First-principles data

Ba2LuTaS6 (P21/c), (110) surface by DFT-r2SCAN (remark: may be polar) => surface energy 0.58 J/m²
AgPa3N4S2 (I-4m2) by DFT-HSE06 (remark: without LO-TO splitting) => highest zone-center phonon frequency 707 cm⁻¹
MgSb2 (I4_122) by r2SCAN+rVV10 => volume 30.7 Å³ per atom
WO2F (C2/c) by Boltzmann equation in r2SCAN+U => share of the lattice thermal conductivity that is tunnelling between modes at 300 K by the Boltzmann equation in r2SCAN+U 4.15 %, mean width of the phonons, as a share of their frequency, at 300 K by the Boltzmann equation in r2SCAN+U 2.30 %
RbTlZnSiTe4 (I222), (110)-oriented surface by DFT-r2SCAN (remark: may be polar) => surface energy 0.54 J/m²
PbCO3 (P6_3mc) by rev-vdW-DF2 => net magnetic moment 0.00 μB per atom
CaGe3Se4 (Cc) by B3LYP => net magnetic moment 0.00 μB per atom
Lu4In2O9 (P-3c1) by DD-r2SCANH with spin-orbit coupling => excess of the least direct gap over the band gap by DD-r2SCANH 0.02 eV
TiVO4 (C2/m) by r2SCAN+U => shear modulus 63 GPa, Young's modulus 169 GPa
AgScP2Se6 (P-31c) by r2SCAN+rVV10 => calculated Kane energy of the transition across the least direct gap 0.05 eV
Ba3GeO (Pm-3m), temperature: 300, bands: hse06, doping: 20 by r2SCAN's bands fitted to HSE06's (with spin-orbit coupling) => band gap of the bands used, in HSE06 with spin-orbit coupling, negative for an overlap -0.06 eV
Rb4ZnP2 (R-3m) by DFT-HSE06 => formation energy -0.40 eV per atom
BaSc3Te6 (C2/m), (131)-oriented surface by DFT-r2SCAN => surface energy 0.36 J/m²
CsGaSb4 (Pnma) by DFT-r2SCAN => shear modulus 16 GPa, Young's modulus 39 GPa
CuPd2O3 (Cccm) by r2SCAN+rVV10 => volume 11.7 Å³ per atom
ZnInGaAsPS (Cm), donors: 5, acceptors: 5, bias: 0.3 by HSE06 with spin-orbit coupling, on the junction's k-mesh => calculated band gap of the junction's crystal, with spin-orbit coupling 1.54 eV
TiNb2Mo3Ga2 (C2) by DFT-r2SCAN => volume 15.9 Å³ per atom
KCdGaAs2 (Pnma) by HSE06+D3 => volume 24.2 Å³ per atom
ScCoC2 (P4/nmm) by DFT-r2SCAN => bulk modulus 216 GPa
SnO (P31c) by r2SCAN+rVV10 => bulk modulus 46 GPa [measured: SnO (P4/nmm): bulk modulus 35 GPa]
Sc2Si4O11 (C2/c) by r2SCAN, of the electrons alone, at long wavelengths => birefringence 0.059, refractive index 1.753
Li2Ge4S9 (Imm2) by r2SCAN+D4 => density 3.01 g/cm³, energy above competing phases 29 meV/atom
Au2SnSb (P6_3/mmc) by DFT-r2SCAN => shear modulus 17 GPa, Young's modulus 49 GPa
Zn2GaSbO6 (R3), temperature: 300, bands: hse06, carriers: electrons, doping: 19 by r2SCAN's bands fitted to HSE06's (with spin-orbit coupling) => band gap of the bands used, in HSE06 with spin-orbit coupling 3.48 eV
Ba16GeO17 (P1) by r2SCAN+rVV10 => formation energy -2.73 eV per atom
MgCdZn2Te4 (R3m) by r2SCAN+rVV10 => formation energy -0.63 eV per atom
ordered GaSb0.75As0.25 (P-43m), (110)-oriented surface by r2SCAN+rVV10 => surface energy 0.69 J/m²
ordered In0.5Ga0.5Te (R3m) by DFT-r2SCAN => shear modulus 11 GPa, Young's modulus 27 GPa
MgVF4 (Pnma), temperature: 300 by Boltzmann equation in PET-OMat, on a structure that the potential relaxed and DFT didn't => mean lattice thermal conductivity at 300 K by the Boltzmann equation in a learned potential 8.59 W/(m K), lattice thermal conductivity in its best direction at 300 K by the Boltzmann equation in a learned potential 14.98 W/(m K), lattice thermal conductivity in its worst direction at 300 K by the Boltzmann equation in a learned potential 5.22 W/(m K), ratio of the best direction's lattice thermal conductivity to the worst's at 300 K by the Boltzmann equation in a learned potential 2.87, mean lattice thermal conductivity with one isotope of each element at 300 K by the Boltzmann equation in a learned potential 8.62 W/(m K), mean width of the phonons, as a share of their frequency, at 300 K by the Boltzmann equation in a learned potential 1.60 %
ScTi2B2N2 (R-3m), spin-orbit: if heavy by DFT-r2SCAN => phonon-limited resistivity at 300 K along the best direction in r2SCAN, with any correction for spin-orbit coupling 11.01 μΩ cm, ratio of the highest to the lowest resistivity by direction in r2SCAN, with any correction for spin-orbit coupling 1.78, phonon-limited resistivity at 77 K by Ziman's formula 0.44 μΩ cm, rise of the phonon-limited resistivity with temperature at 300 K in r2SCAN, with any correction for spin-orbit coupling 0.510 % per K, Drude lifetime of the electrons at 300 K in r2SCAN, with any correction for spin-orbit coupling 18.2 fs, plasma energy in r2SCAN, with any correction for spin-orbit coupling 4.57 eV
(OF2)(PF5) (P1) by r2SCANh => calculated band gap 5.78 eV
ZnGa2GeN4 (I-42m) by r2SCAN+rVV10 => volume 11.3 Å³ per atom